Computed values

an O vacancy near the interface of amorphous Hf0.5Zr0.5O2 on amorphous SiO2, 0.3 Å into the amorphous Hf0.5Zr0.5O2 from interface 1, at a site bonded to 1 Si + 1 Zr / HSE (remark: one site in one model; a metastable level; a lower structure may be missing; this method missed its lab check; includes rebonding) / vertical charge transition level above the VBM of amorphous Hf0.5Zr0.5O2 (charge +1 → +2): -0.03 eV / E_relax after vertical transition (+1 → +2): 4.13 eV / 1D configuration coordinate offset ΔQ, charge states +2/+1: 12.2 amu^½ Å